According to PBEsol, TaPdAl in I4mm, tetragonal has a density of states within about 0.2 eV of the Fermi level of 0.337 states/eV per atom, a mean Fermi velocity of 4.812 10⁵ m/s, a shear modulus (Hill average) of 89.16 GPa, a Young's modulus (Hill average) of 231.4 GPa, an elastic constant C11 of 316.8 GPa and an elastic constant C12 of 112.5 GPa. At the PBEsol level, CSi7 in R3, rhombohedral (remark: doubtful: the cells may differ in a second way, such as a distortion that only some of them made, so their differences needn't come from the stated change) shows a density of states within about 0.2 eV of the Fermi level of 0.229 states/eV per atom, a shear modulus (Hill average) of 41.40 GPa, a Young's modulus (Hill average) of 99.06 GPa, an elastic constant C11 of 187.9 GPa, an elastic constant C12 of 55.68 GPa and an elastic constant C13 of 43.64 GPa. According to HSE06, TiVGe2Si2 in C2 (on the lattice of TiNbGe2Si2) has a density of states within about 0.2 eV of the Fermi level of 0.281 states/eV per atom. According to optB88-vdW, NbPt2S3Se3 in Cm has a density of states within about 0.2 eV of the Fermi level of 0.356 states/eV per atom.